{"compound": "SnSi4C5", "space_group": "I-4", "system": "neutral C-on-Si antisite, 40-atom cell, from the pure elements", "method": "LDA", "remark": "doubtful: it includes the strain energy of another functional's geometry", "defect formation enthalpy ΔH_f [eV]": 4.14}
{"compound": "AgAl", "space_group": "P-6m2", "system": "neutral Ag vacancy, under +0.8% of biaxial strain in the (0001) plane, 36-atom cell, Ag-rich", "method": "PBEsol", "defect formation enthalpy ΔH_f [eV]": 0.52}
{"compound": "MoTaS2Se2", "space_group": "P3m1, #156", "system": "neutral V_Mo center, 24-atom cell, chemical potentials of the pure elements", "method": "WC", "remark": "doubtful: it includes the strain energy of another functional's geometry", "defect formation enthalpy ΔH_f [eV]": 5.41}
{"compound": "MgHfOs2C4", "space_group": "P4mm", "system": "neutral Hf-on-Mg antisite, 32-atom cell, from the pure elements", "method": "PBE", "defect formation enthalpy ΔH_f [eV]": -3.00}
{"compound": "ordered PbS0.5Se0.5", "space_group": "R-3m, #166", "system": "neutral S_Pb center, 28-atom cell, chemical potentials of the pure elements", "method": "MACE-MPA-0 (machine-learned potential)", "defect formation enthalpy ΔH_f [eV]": 2.19}
{"compound": "VSe2 (vanadium(IV) selenide)", "space_group": "P-3m1, #164", "system": "neutral v_V center, 24-atom simulation cell, Se-rich chemical potentials", "method": "MACE-MPA-0 (machine-learned potential)", "remark": "doubtful: it includes the strain energy of another functional's geometry", "defect formation enthalpy ΔH_f [eV]": 0.97}
{"compound": "ZnGeN2 (zinc germanium dinitride)", "space_group": "R-3m, #166", "system": "neutral V_N center, 28-atom cell, chemical potentials of the pure elements", "method": "MACE-MPA-0 (machine-learned potential)", "defect formation enthalpy ΔH_f [eV]": 1.41}
{"compound": "ordered BeSe0.75S0.25", "space_group": "P-43m, #215", "system": "neutral V_S center, 64-atom cell, chemical potentials of the pure elements", "method": "PBE", "defect formation enthalpy ΔH_f [eV]": 5.19}
{"compound": "YSc2In2N5", "space_group": "R-3m", "system": "neutral N vacancy (next to 6 Sc), 30-atom cell, from the pure elements", "method": "PBEsol", "defect formation enthalpy ΔH_f [eV]": 4.02}
{"compound": "TiP2S6", "space_group": "Fdd2", "system": "neutral P-on-S antisite (site 2 of 3), 36-atom cell, from the pure elements", "method": "PBEsol", "defect formation enthalpy ΔH_f [eV]": 2.15}
{"compound": "TaSi3C2Ge2", "space_group": "Pm, #6", "system": "neutral Cu_i center, 32-atom cell, chemical potentials of the pure elements", "method": "PBE", "defect formation enthalpy ΔH_f [eV]": 0.11}
{"compound": "Hf3TiN4", "space_group": "I4/mmm", "system": "neutral C interstitial, 32-atom cell, from the pure elements", "method": "PET-OMAD-S (machine-learned potential)", "remark": "doubtful", "defect formation enthalpy ΔH_f [eV]": 4.49}
{"compound": "GeBi2Te4", "system": "neutral Bi_Te center (6-fold site) in a sheet, +1% in-plane biaxial strain, 28-atom supercell, referenced to the pure elements", "method": "r²SCAN", "remark": "doubtful: it includes the strain energy of another functional's geometry", "defect formation enthalpy ΔH_f [eV]": 1.44}
{"compound": "IrCo2Ni3Al6", "space_group": "I4/mmm, #139", "system": "neutral V_Al center (14-fold site), 24-atom cell, chemical potentials of the pure elements", "method": "PBE", "defect formation enthalpy ΔH_f [eV]": 2.55}
{"compound": "YTiSi", "space_group": "P4/nmm", "system": "neutral H interstitial, 24-atom cell, from the pure elements", "method": "r²SCAN", "remark": "doubtful: it includes the strain energy of another functional's geometry", "defect formation enthalpy ΔH_f [eV]": -0.81}
{"compound": "rock-salt indium mononitride", "space_group": "Fm-3m, #225", "system": "neutral C_i center, 32-atom simulation cell, In-rich chemical potentials", "method": "PBE+D4", "remark": "doubtful: it includes the strain energy of another functional's geometry", "defect formation enthalpy ΔH_f [eV]": 3.63}
{"compound": "tetragonal Pt3Al", "space_group": "P4/mbm, #127", "system": "neutral V_Pt center (site 2 of 3), 32-atom simulation cell, Pt-rich chemical potentials", "method": "PBEsol", "defect formation enthalpy ΔH_f [eV]": 1.98}
{"compound": "ordered W0.5Mo0.5Se2", "space_group": "C2/m, #12", "system": "neutral Mo_W center, 24-atom cell, chemical potentials of the pure elements", "method": "PET-OMAD-S (machine-learned potential)", "remark": "doubtful: it includes the strain energy of another functional's geometry", "defect formation enthalpy ΔH_f [eV]": -0.38}
{"compound": "In2CS", "space_group": "P3m1, #156", "system": "neutral S_In center (4-fold site), 36-atom cell, chemical potentials of the pure elements", "method": "MACE-MPA-0 (machine-learned potential)", "defect formation enthalpy ΔH_f [eV]": -0.18}
{"compound": "GaAl2Sb3", "space_group": "P3m1, #156", "system": "neutral V_Sb center (next to 3 Al and 1 Ga), 24-atom cell, chemical potentials of the pure elements", "method": "PET-OMat-S (machine-learned potential)", "defect formation enthalpy ΔH_f [eV]": 3.01}
{"compound": "In5GaN6", "space_group": "P3m1, #156", "system": "neutral V_In center (site 2 of 5), 36-atom cell, chemical potentials of the pure elements", "method": "revPBE+D3(BJ)", "remark": "doubtful: it includes the strain energy of another functional's geometry", "defect formation enthalpy ΔH_f [eV]": 6.55}
{"compound": "YCu3Te3", "space_group": "R-3", "system": "neutral Y vacancy, 28-atom cell, from the pure elements", "method": "PBEsol", "defect formation enthalpy ΔH_f [eV]": 3.48}
{"compound": "Ga3V3N8", "space_group": "Pm, #6", "system": "neutral H_i center, 28-atom cell, chemical potentials of the pure elements", "method": "PBEsol", "defect formation enthalpy ΔH_f [eV]": -0.61}
{"compound": "Re2Al", "space_group": "I4/mmm, #139", "system": "neutral Al_Re center, 27-atom simulation cell, Al-rich chemical potentials", "method": "PBE", "remark": "doubtful: it includes the strain energy of another functional's geometry", "defect formation enthalpy ΔH_f [eV]": 1.05}